At the r2SCAN meta-GGA level, LaPd8In2 (#12) shows an electronic density of states at the Fermi level N(EF) of 0.39 per eV per atom.

According to r2SCAN meta-GGA, KTlMo2O8 (#164) has an electric field gradient Vzz at Mo of 1.28 ×10²¹ V/m², an EFG asymmetry parameter η at the Mo site of 0.00, an absolute value of eQV_zz/h at the molybdenum nucleus of 0.682 MHz and a max. NQR freq. (Mo) of 0.205 MHz.